According to rev-vdW-DF2, Mg3BN3 [P6_3/mmc] (biaxial ε∥ = +0.75%, (0001) plane) has a calculated bandgap energy of 1.07 eV.